With PBEsol0, we obtain for ordered CdS0.75Te0.25 in P3m1 (-3.6% biaxial (0001) strain at constant perpendicular cell length) a calculated minimum vertical band gap of 0.988 eV. Calculations on SrCaTi2O6 in Cmcm with PBE yield an a-axis length of 7.787 angstrom, a unit cell dimension b of 7.798 angstrom, a c of 7.811 angstrom, a mass density of 4.473 g cm⁻³, an average nearest-neighbor distance of 2.081 angstrom and a shortest O–neighbor distance in the first coordination shell of 1.962 angstrom. With PBE+D3(BJ), we obtain for Al2B2N3As in P3m1 a density of electronic states g(E) within roughly 0.4 eV on either side of the Fermi level of 0.098 states/eV per atom. With PET-OMat-S (machine-learned potential), we obtain for ordered W0.5Mo0.5N in Pnnm a B0 of 350 GPa. Calculations on C15 SrPd2 with PBEsol yield a density of electronic states g(E) within roughly 0.2 eV on either side of the Fermi level of 0.482 states/eV per atom, a Voigt–Reuss–Hill shear modulus of 38.07 GPa, a modulus of elasticity (Hill average) of 101.0 GPa, an elastic constant C11 of 135.6 GPa, an elastic constant C12 of 77.18 GPa and an elastic constant C44 of 45.47 GPa. Calculations on PbS2 (lead disulfide) in I4/mcm (+1% biaxial (100) strain at constant perpendicular cell length) with SevenNet-l3i5 (machine-learned potential) yield an E(ε) − E(0) of 1.451 meV per atom and a ⟨σ∥⟩ (tension positive) of 0.928 GPa. With r2SCAN, we obtain for LaScAl2O6 in Imm2 (uniaxial strain ε = +1.5% along [001]) a calculated minimum vertical band gap of 4.097 eV. Calculations on TaNbO5 in Pmm2 (biaxially strained by +1% in the (001) plane) with SevenNet-l3i5+D3(BJ) (machine-learned potential) yield a V/N of 12.9 Å3/atom. Calculations on T2-MgAl2C2 in P-3m1 (-2.4% biaxial strain in the (11-20) plane) with GW (G0W0 from PBE) yield a calculated band gap Eg of 2.26 eV. Calculations on ordered Al0.5Ga0.5N in P3m1 with PBE yield a V/N of 11.2 Å3/atom. With MACE-MPA-0 (machine-learned potential), we obtain for Pb2BiNbO6 in P4/mmm (remark: without LO-TO splitting) a highest Γ-point phonon frequency of 690 cm^-1. With PET-OMAD-S (machine-learned potential), we obtain for Ta2SiGe in Pmmm a V/N of 15.9 Å3/atom.